Calculated properties

Formula & Symmetry & Case & Method & Remark & Substitution energy [eV] \\
\hline
Ti3Pt & Pm-3n & Cd_{Ti}, substituted fraction x = 1/24 & r2SCAN & - & 1.00 \\
stannite Cu2HgSiTe4 & - & Ge_{Si}, substituted fraction x = 1/5 & PBEsol & - & 0.00 \\
CsCl-type RhAl & - & Li_{Al}, substituted fraction x = 1/16 & HSE06 & - & 0.52 \\
Cd3Hg2STe4 & P1 & Zn_{Cd} (next to 4 Te), substituted fraction x = 1/9 & HSE06 & - & -0.08 \\
Ba3Mg4Zn4 & I-42m & K_{Ba}, substituted fraction x = 1/9 & PBEsol & - & 0.94 \\
anti-K2NiF4-type Ca4Bi2O & - & As_{Bi}, substituted fraction x = 1/10 & r2SCAN & - & -0.69 \\
In4Al3P4As3 & Cm & Si_{As} (site 2 of 3), substituted fraction x = 1/9 & HSE06 & doubtful: it includes the strain energy of another functional's geometry & 1.99 \\
AgCu2PS4 & Pmn2_1 & Ni_{Ag}, substituted fraction x = 1/4 & MACE-MPA-0 (machine-learned potential) & - & 0.31 \\